Simulation summary

crystal & space group & case & functional & remark & E_f [eV] \\
\hline
NbMnPt14 & P4/mmm & neutral Pt vacancy (site 5 of 5), 32-atom cell, from the pure elements & r²SCAN+rVV10 & doubtful: it includes the strain energy of another functional's geometry & 1.64 \\
TiCo & Pnma & neutral Ti vacancy, 32-atom cell, Co-rich & MACE-MPA-0 (machine-learned potential) & - & 2.33 \\
Pa3As4 & I-43d & neutral As vacancy, 28-atom cell, As-rich & r2SCAN & - & 3.37 \\
Ag1 Ba3 Sr3 Zn2 & #157 & V_Sr⁰ center, 27-atom supercell, referenced to the pure elements & SevenNet-l3i5 (machine-learned potential) & doubtful: it relaxed to a cell whose proportions differ from the given one's by over 8% & 0.34 \\
La3 O3 Se1 & #148 & V_Se⁰ center, 28-atom supercell, referenced to the pure elements & MS-PBEl & doubtful: it includes the strain energy of another functional's geometry & 4.52 \\
B2 Ca1 Pd8 Y1 & #162 & Y_Pd⁰ center (13-fold site), 36-atom supercell, referenced to the pure elements & r2SCAN & - & 0.98 \\
HfZr3V2N6 & P-1 & neutral N interstitial, 24-atom cell, from the pure elements & r²SCAN+rVV10 & doubtful: it includes the strain energy of another functional's geometry & 3.37 \\
Ag1 Al5 & #156 & Bᵢ⁰ center, 48-atom supercell, Al-rich conditions & MACE-MPA-0 (machine-learned potential) & - & 0.62 \\
Ni3 Zn1 & #139 & V_Zn⁰ center, 32-atom supercell, Ni-rich conditions & PBEsol & - & 1.99 \\
Y2AgCu4Ga3 & P-4m2 & neutral Ga-on-Y antisite, 30-atom cell, from the pure elements & LDA & doubtful: it includes the strain energy of another functional's geometry & 3.19 \\
Bi1 Mg2 Na3 O6 & #12 & V_Mg⁰ center, 36-atom supercell, referenced to the pure elements & PBEsol & - & 8.70 \\
Ag5 La1 & #216 & V_Ag⁰ center (6-fold site), 24-atom supercell, La-rich conditions & HSE06 & doubtful: it includes the strain energy of another functional's geometry & 0.42 \\
Ca2Ir4ZnP3 & P-4m2 & neutral Ca interstitial, 30-atom cell, from the pure elements & SG4 & doubtful: it includes the strain energy of another functional's geometry & 3.37 \\
Ge1 Nb1 Si3 W1 & #99 & Nᵢ⁰ center, 24-atom supercell, referenced to the pure elements & PBEsol & - & 2.38 \\
Ag5 O6 Pb2 & #162 & Cᵢ⁰ center, 26-atom supercell, referenced to the pure elements & r²SCAN+SOC & doubtful: it includes the strain energy of another functional's geometry & 0.90 \\
C1 Mo5 N7 Nb3 & #6 & Nb_Mo⁰ center (site 2 of 5), 32-atom supercell, referenced to the pure elements & r2SCAN & - & -1.36 \\
Au2 Mg1 Sc1 & #194 & V_Mg⁰ center, 32-atom supercell, referenced to the pure elements & r²SCAN+SOC & doubtful: it includes the strain energy of another functional's geometry & 1.89 \\
CoPtZn2 & P4/mmm & neutral Pt vacancy, 32-atom cell, from the pure elements & r2SCAN & - & 1.88 \\
Cd2 Mg1 Te6 Zn3 & #25 & V_Zn⁰ center (site 2 of 3), 24-atom supercell, referenced to the pure elements & HSE06 & doubtful: it includes the strain energy of another functional's geometry & 3.33 \\
Y2Pt4Al3Ge & P-4m2 & neutral Ge interstitial, 30-atom cell, from the pure elements & HSE06 & doubtful: it includes the strain energy of another functional's geometry & 2.63 \\
Nb5MoC3N3 & P3m1 & neutral C-on-N antisite (site 1 of 3), 48-atom cell, from the pure elements & PET-OMat-S (machine-learned potential) & - & 1.35 \\
B4 Ta3 W3 & #5 & V_B⁰ center (site 3 of 3), 30-atom supercell, referenced to the pure elements & PBEsol & - & 2.32 \\
Ag1 Pd9 Zn2 & #123 & V_Pd⁰ center (site 2 of 4), 48-atom supercell, referenced to the pure elements & vdW-DF2 & doubtful: it includes the strain energy of another functional's geometry & -0.27 \\
Li1 Mn1 O4 P1 & #63 & V_O⁰ center (3-fold site), 28-atom supercell, referenced to the pure elements & BLYP & not the ground state; doubtful: it includes the strain energy of another functional's geometry & 4.28 \\
Pd9Au2Ag & P4/mmm & neutral Au vacancy, 24-atom cell, from the pure elements & r²SCAN-L & doubtful: it includes the strain energy of another functional's geometry & 1.31 \\
C6 Cs2 Fe1 Mg1 N6 & #225 & V_C⁰ center, 32-atom supercell, referenced to the pure elements & HSE06 & doubtful: it includes the strain energy of another functional's geometry & 3.37 \\
Mo8 W1 & #139 & W_Mo⁰ center (next to 8 Mo), 27-atom supercell, W-rich conditions & optB88-vdW & doubtful: it includes the strain energy of another functional's geometry & -0.01 \\
Sr2CoWO6 & P21/c & neutral Co vacancy, 40-atom cell, from the pure elements & r2SCAN & doubtful: the cell isn't fully relaxed & 3.15 \\
Au3 Cu3 Pd1 Sn5 & #8 & V_Cu⁰ center (next to 1 Au, 1 Cu, 1 Pd and 5 Sn), 36-atom supercell, referenced to the pure elements & PET-OMat-S (machine-learned potential) & - & 0.37 \\
As1 N2 U2 & #164 & V_As⁰ center, 30-atom supercell, referenced to the pure elements & LDA & doubtful: it includes the strain energy of another functional's geometry & 3.79 \\
Ge7 Sn1 & #6 & V_Ge⁰ center (site 9 of 14), 32-atom supercell, Ge-rich conditions & HSE06 & doubtful: it includes the strain energy of another functional's geometry & 1.98 \\
Y2CuGeBi & P63/mmc & neutral Y vacancy, 30-atom cell, from the pure elements & MACE-MPA-0 (machine-learned potential) & - & 3.22 \\